ωB97X-D3(BJ) gives gaseous Ni(C2Me2)(CO)2 (name: (2-butyne)dicarbonylnickel) a net atomic charge of nickel in the Hirshfeld scheme of -0.01 e, a Hirshfeld charge on the 2-butyne ligand of -0.01 e and a sum of the C and O Hirshfeld charges in each carbonyl ligand of 0.00 e. ωB97X-D3(BJ) gives gaseous Ni(N2)⁺ (doublet, cation of: (dinitrogen)nickel) a net atomic charge of nickel in the Hirshfeld scheme of 0.75 e, a Hirshfeld charge on the dinitrogen ligand of 0.25 e, an integrated spin density on the Ni atom (Hirshfeld partitioning) of 0.99 and a Hirshfeld spin population on the dinitrogen ligand of 0.01. ωB97X-D3(BJ) gives gaseous Ni(CO)3(OH2)⁻ (doublet, in loosely held pieces, anion of: aquatricarbonylnickel) a net atomic charge of nickel in the Hirshfeld scheme of -0.20 e and an integrated spin density on the Ni atom (Hirshfeld partitioning) of 0.10. ωB97X-D3(BJ) predicts that gaseous NiF2 (name: nickel difluoride) has a net atomic charge of nickel in the Hirshfeld scheme of 0.57 e, a net charge on each F atom from Hirshfeld population analysis of -0.29 e, an integrated spin density on the Ni atom (Hirshfeld partitioning) of 1.68 and a per-atom F Hirshfeld spin population of 0.16. ωB97X-D3(BJ) gives gaseous NiCpH (name: (cyclopentadienyl)hydridonickel) a net atomic charge of nickel in the Hirshfeld scheme of 0.24 e, a net Hirshfeld charge on the C₅H₅ ligand of -0.07 e, a Hirshfeld charge of the lone H atom attached to the central Ni atom of -0.16 e, an integrated spin density on the Ni atom (Hirshfeld partitioning) of 1.63, a sum of Hirshfeld atomic spin populations over the Cp ligand of 0.32 and a Hirshfeld spin population of the monatomic H ligand on the central Ni of 0.05. ωB97X-D3(BJ) gives gaseous Ni(OAc)⁻ (triplet, anion of: (acetato)nickel) (remark: a ground state's spin is unsure) a net atomic charge of nickel in the Hirshfeld scheme of -0.40 e, a Hirshfeld charge on the acetato ligand of -0.60 e, an integrated spin density on the Ni atom (Hirshfeld partitioning) of 1.91 and a Hirshfeld spin population on the acetato ligand of 0.09. ωB97X-D3(BJ) gives gaseous NiClBr⁺ (quartet, cation of: bromochloronickel) (remark: a ground state's spin is unsure) a net atomic charge of nickel in the Hirshfeld scheme of 0.57 e, a net atomic charge of chlorine in the Hirshfeld scheme of 0.02 e, a net atomic charge of bromine in the Hirshfeld scheme of 0.41 e, an integrated spin density on the Ni atom (Hirshfeld partitioning) of 1.68, an integrated spin density on the Cl atom (Hirshfeld partitioning) of 0.38 and an integrated spin density on the Br atom (Hirshfeld partitioning) of 0.94. ωB97X-D3(BJ) predicts that gaseous Ni(C2Me2)(CO)3 (name: (2-butyne)tricarbonylnickel) has a net atomic charge of nickel in the Hirshfeld scheme of -0.06 e, a Hirshfeld charge on the 2-butyne ligand of 0.11 e, a Hirshfeld q_min(CO ligand) of -0.02 e and a maximum Hirshfeld partial charge among the CO ligands of -0.01 e.